First-principles data

NiPdSr₂As₄ in Amm2, No. 38
functional: r²SCAN
length of lattice vector a: 4.556 Å
unit-cell parameter b: 4.446 Å
unit cell dimension c: 16.64 Å
crystal density: 6.307 g/cc
nearest-neighbor distance averaged over all atoms: 2.649 Å
shortest interatomic distance d_min: 2.378 Å

Ruddlesden-Popper TiSr₂O₄, Ag replacing Ti, 1 of 5 replaced
functional: r²SCAN
length of lattice vector a: 3.926 Å
unit cell dimension c: 12.52 Å
doped-site bond distance d_avg, averaged over the 6 nearest neighbours: 2.039 Å
change in average atomic volume: 1.408 %